Simulation summary

Formula  System  Functional  Remark  Result
bare W(110)  reaction HfCp(NMe2)3 → C11H22HfN3* + H* (by C-H scission; HfCp(NMe2)3 = (cyclopentadienyl)tris(dimethylamido)hafnium) at a full inhibitor layer of aniline (bound by aniline → C6H6N* + ½ H2; 2.7 per nm²), 1.48 nm² cell  r2SCAN+rVV10  -  transition-state C–H distance (reacting atoms) 1.79 Å; transition-state H–W distance (reacting atoms) 2.22 Å; transition-state C–W distance (reacting atoms) 3.41 Å
NiAl (110), bare  reaction [C4H9S]* + Hf(NMe2)4 → NMe2* + [C4H9S]Hf(NMe2)3 (Hf(NMe2)4 = tetrakis(dimethylamido)hafnium) at a full inhibitor layer of butanethiol (bound by BuSH → C4H9S* + ½ H2; 6.5 per nm²), 0.92 nm² cell  r2SCAN+rVV10  not checked against measurements; a surface atom is drawn up, over an unknown barrier  ΔE$_{rxn}$ (separated reactants → adsorbed products) 1.98 eV
bare TiN(100)  reaction [C2HN3]H* + RuO4 → [C2HN3]ORuO2(OH)* at a full inhibitor layer of 1,2,4-triazole (bound by triazole → C2H2N3* + ½ H2; 5.6 per nm²), 1.78 nm² cell, gas at 10 Pa  transition-state theory on optB88-vdW//r2SCAN+rVV10  not checked against measurements; with estimated vibrations  log10(net TOF / s⁻¹) at 250 °C, without competing reactions -10.8; log10(net TOF / s⁻¹) at 350 °C, without competing reactions -9.1
amorphous MoO$_3$ with 4.1 OH/nm² (model of the native oxide on Mo)  reaction O-H* + Mo(MeCp)(CO)2(NO) → O-Mo(CO)2(NO)* + MeCpH (Mo(MeCp)(CO)2(NO) = dicarbonyl(methylcyclopentadienyl)(nitrosyl)molybdenum), 1.46 nm² cell  rev-vdW-DF2//r2SCAN+rVV10  r2SCAN+rVV10 missed its lab check on barriers; a higher saddle may lie on the way; a lower path may exist; a spin crossing wasn't calculated; one patch of a glass that a learned potential made  reaction barrier from the adsorbed state 1.25 eV; transition-state energy referenced to the reactants at infinite separation 0.31 eV
bare Ru(0001) surface  dicobalt hexacarbonyl tert-butylacetylene adsorbed on a full inhibitor layer of aniline (bound by aniline → C6H6N* + ½ H2; 1.9 per nm²), 1.57 nm² cell, gas at 10 Pa  transition-state theory on r2SCAN+rVV10  not checked against measurements; with estimated vibrations  log10 of the equilibrium fractional coverage of the molecular (non-dissociated) precursor state at 250 °C, ignoring its reactions -4.6
bare Cu(111) surface  AlCl3 adsorbed on a full inhibitor layer of aniline (bound by aniline → C6H6N* + ½ H2; 5.4 per nm²), less one molecule per cell,, 1.48 nm² cell  r2SCAN+rVV10  not checked against measurements; it binds more strongly between the inhibitors  adsorption energy of the intact molecule, negative when bound -0.98 eV
adsorbate-free (010) face of NiSi (Miller indices referred to the Pnma cell with b shortest)  MoO2Cl2 adsorbed on a full inhibitor layer of aniline (bound by aniline → C6H6N* + H*; 2.7 per nm²), 1.13 nm² cell  transition-state theory on rev-vdW-DF2//r2SCAN+rVV10  not checked against measurements; the slab has a lower form; with estimated vibrations  activation energy for molecular desorption from the Arrhenius equation at 400 °C 2.43 eV; log10(k$_{des}$/s⁻¹) for molecular desorption at 250 °C -5.2; log10(k$_{des}$/s⁻¹) for molecular desorption at 400 °C 0.1; log10(k$_{des}$/s⁻¹) for molecular desorption at 550 °C 3.4
clean c-TaN(100), distorted  reaction Hf(NMe2)4 → C8H23HfN4* + H* (by C-H scission, with the H going to the surface's N; Hf(NMe2)4 = tetrakis(dimethylamido)hafnium), 1.54 nm² cell  RPBE//r2SCAN+rVV10  r2SCAN+rVV10 missed its lab check on barriers; its electronic state is in doubt; the ideal slab's distortion is peculiar to this cell  transition-state energy referenced to the reactants at infinite separation 1.18 eV
amorphous HfO$_2$ with 6.7 OH per 100 Å² of surface  reaction O-H* + SiMe2(nOct)(NMe2) → O-SiMe2(nOct)* + HNMe2 (SiMe2(nOct)(NMe2) = (dimethylamino)dimethyl(octyl)silane), 2.39 nm² cell  rev-vdW-DF2//r2SCAN+rVV10  r2SCAN+rVV10 missed its lab check on barriers; a lower path may exist; includes a rearrangement of the surface; one patch of a glass that a learned potential made  reaction barrier from the adsorbed state 1.40 eV
wurtzite CoO(0001) with 5.7 bridging OH per nm² (a model of cobalt's native oxide)  reaction Ru(tmm)(CO)3 → C7H5O3Ru* + H* (by C-H scission, and then H2O leaves to the gas; Ru(tmm)(CO)3 = tricarbonyl(trimethylenemethane)ruthenium) at a full inhibitor layer of butylphosphonic acid (bound by BuPO3H2 → PC4H10O3* + H*; 2.8 per nm²), 1.40 nm² cell  HSE06-D3(BJ)//r2SCAN+rVV10  not checked against measurements; from a constrained structure, not a true saddle; the highest top is that of the by-product's leaving  transition-state energy referenced to the reactants at infinite separation 2.97 eV; reaction barrier from the adsorbed state 3.60 eV; energy of an earlier top, at which the bonds change (relative to the separated reactants) 2.22 eV
disordered RuO$_2$/Ru(0001) with 3.8 OH nm⁻², a stand-in for ruthenium's native oxide  reaction Ru(EtCp)2 → Ru(EtCp)* + EtCp* (Ru(EtCp)2 = bis(ethylcyclopentadienyl)ruthenium), 1.57 nm² cell, gas at 10 Pa  transition-state theory on rev-vdW-DF2//r2SCAN+rVV10  this method missed its lab check on sticking probabilities; a lower path may exist; its electronic state is in doubt; one patch of a glass that a learned potential made; the saddle covers only part of the step; with estimated vibrations  log10 of the surface reaction rate constant relative to the adsorbed state, k in s⁻¹, T = 250 °C -4.8
(0001) facet of hexagonal La$_2$O$_3$ bearing 10.0 hydroxyl (OH) groups per square nanometer  reaction MoO2Cl2 → MoO2Cl* + Cl* at a full inhibitor layer of aniline (bound by aniline + OH* → C6H6N* + H2O; 3.3 per nm²), less one molecule per cell,, 1.20 nm² cell, gas at 10 Pa  transition-state theory on HSE06-D3(BJ)//r2SCAN+rVV10  not checked against measurements; from a constrained structure, not a true saddle; the product can fall back, so it assumes a further step that takes 1 s; the slab has a lower form; the surface has many forms, and lower ones may exist; with estimated vibrations  log10(net TOF / s⁻¹) at 250 °C, without competing reactions 0.3; log10(net TOF / s⁻¹) at 400 °C, without competing reactions -2.0; log10(net TOF / s⁻¹) at 550 °C, without competing reactions -4.3
amorphous SiO$_2$ with 4.1 OH per 100 Å² of surface  reaction O-[C10H23Si]* + Hf(NMe2)4 → O-Hf(NMe2)3* + [C10H23Si]NMe2 (Hf(NMe2)4 = tetrakis(dimethylamido)hafnium) at a full inhibitor layer of (dimethylamino)dimethyl(octyl)silane (bound by SiMe2(nOct)(NMe2) + H* → SiC10H23* + C2H7N; 2.8 per nm²), less one molecule per cell,, 1.45 nm² cell, gas at 10 Pa  transition-state theory on r2SCAN+rVV10  not checked against measurements; a higher saddle may lie on the way; an unconfirmed saddle; one patch of a glass that a learned potential made; other bonds change too; the reference layer relaxed to a lower form; the separated products may be too high; the slab has a lower form; with estimated vibrations  log10(net TOF / s⁻¹) at 150 °C, without competing reactions -26.0; log10(net TOF / s⁻¹) at 250 °C, without competing reactions -22.2; log10(net TOF / s⁻¹) at 350 °C, without competing reactions -19.7
amorphous Si$_3$N$_4$ with surface densities of 4.3 NH$_2$ and 4.3 NH per nm²  reaction [C8H17O3P]H* + Hf(NMe2)4 → [C8H17O3P]Hf(NMe2)3* + HNMe2 (Hf(NMe2)4 = tetrakis(dimethylamido)hafnium) at a full inhibitor layer of octylphosphonic acid (bound by OctPO3H2 + NH2* → PC8H18O3* + NH3; 4.3 per nm²), less one molecule per cell,, 1.16 nm² cell  ωB97M-V//r2SCAN+rVV10  not checked against measurements; its edge-sharing tetrahedra may be unusually reactive; one patch of a glass that a learned potential made; the reference layer relaxed to a lower form; the slab has a lower form  ΔE$_{rxn}$ (separated reactants → adsorbed products) -0.87 eV; reaction energy to the fully separated products, referenced to the separated reactants -0.09 eV
GaN(0001) with θ(OH) = 0.75 and θ(H$_2$O) = 0.25 per top-layer Ga atom  reaction O-H* + Hf(NMe2)4 → O-Hf(NMe2)3* + HNMe2 (with further changes of bonds; Hf(NMe2)4 = tetrakis(dimethylamido)hafnium), 1.05 nm² cell  r2SCAN+rVV10  other bonds change too; the polar slab has an unscreened field; the slab has a lower form  product-state length of the newly formed Hf–O bond 1.89 Å
Si(100)(2×1) saturated with one NH$_2$/H pair per dimer (all NH$_2$ on one side of the row)  reaction N-H* + Hf(MeCp)2Me(OMe) → N-Hf(MeCp)2Me* + MeOH (Hf(MeCp)2Me(OMe) = methoxo(methyl)bis(methylcyclopentadienyl)hafnium), 1.18 nm² cell  r2SCAN+rVV10  this method missed its lab check on barriers; a lower path may exist  transition-state energy referenced to the reactants at infinite separation 0.32 eV
hydroxylated monoclinic ZrO2(-111), with 4.5 bridging OH per nm², carrying the product of O-H* + MoO2(acac)2 → O-MoO2(acac)* + Hacac  H2 adsorbed, 1.33 nm² cell, gas at 10 Pa  transition-state theory on optB88-vdW//r2SCAN+rVV10  not checked against measurements  log10 of the equilibrium fractional coverage of the molecular (non-dissociated) precursor state at 250 °C, ignoring its reactions -7.8
amorphous TiO$_2$ with 4.1 OH per 100 Å² of surface  reaction Ru(acac)2(CO)2 → RuC12H14O6* (in which its C bonds to the surface's O; Ru(acac)2(CO)2 = bis(acetylacetonato)dicarbonylruthenium), 1.46 nm² cell, gas at 10 Pa  transition-state theory on optB88-vdW//r2SCAN+rVV10  r2SCAN+rVV10 missed its lab check on sticking probabilities; a lower, reacted state exists; one patch of a glass that a learned potential made; the product can fall back, so it assumes a further step that takes 1 s; with estimated vibrations  log10(net TOF / s⁻¹) at 150 °C, without competing reactions -11.0; log10(net TOF / s⁻¹) at 250 °C, without competing reactions -12.1; log10(net TOF / s⁻¹) at 350 °C, without competing reactions -12.9; log10(net TOF / s⁻¹) at 450 °C, without competing reactions -13.5
amorphous Al$_2$O$_3$ with 7.2 OH per 100 Å² of surface  reaction [C8H17O3P]H* + MoO2Cl2 → [C8H17O3P]MoO2Cl* + HCl at a full inhibitor layer of octylphosphonic acid (bound by OctPO3H2 → OctPO3H2*; 4.5 per nm²), less one molecule per cell,, 1.11 nm² cell, gas at 10 Pa  transition-state theory on optB88-vdW//r2SCAN+rVV10  not checked against measurements; from a constrained structure, not a true saddle; one patch of a glass that a learned potential made; the products lie above the transition state; the reference layer relaxed to a lower form; the slab has a lower form; with estimated vibrations  E$_a$(from adsorbed state, 400 °C) in the Arrhenius rate law 0.51 eV; log10 of the surface reaction rate constant relative to the adsorbed state, k in s⁻¹, T = 400 °C 9.4; log10 γ (γ = reaction probability per collision) at 400 °C -3.4
bare Ir(111)  reaction Hf(NMe2)4 → C8H23HfN4* + H* (by C-H scission; Hf(NMe2)4 = tetrakis(dimethylamido)hafnium) at a full inhibitor layer of (dimethylamino)trimethylsilane (bound by SiMe3(NMe2) → SiC5H14N* + ½ H2; 1.9 per nm²), 1.59 nm² cell  r2SCAN+rVV10  not checked against measurements  transition-state energy referenced to the reactants at infinite separation 0.24 eV; reaction barrier from the adsorbed state 1.13 eV; inhibitor-induced shift in transition-state energy (inhibited minus uninhibited surface, each at its best site) 3.72 eV; ΔE$_{rxn}$ (separated reactants → adsorbed products) -0.30 eV
bare Rh(111) surface  reaction Ru(EtCp)2 → C14H17Ru* + H* (by C-H scission; Ru(EtCp)2 = bis(ethylcyclopentadienyl)ruthenium) at a full inhibitor layer of (dimethylamino)trimethylsilane (bound by SiMe3(NMe2) → SiC5H14N* + ½ H2; 2.0 per nm²), 0.99 nm² cell  r2SCAN+rVV10  not checked against measurements; r2SCAN+rVV10's magnetism here may be an artefact  transition-state energy referenced to the reactants at infinite separation -0.04 eV; inhibitor-induced shift in transition-state energy (inhibited minus uninhibited surface, each at its best site) 1.82 eV; ΔE$_{rxn}$ (separated reactants → adsorbed products) -0.77 eV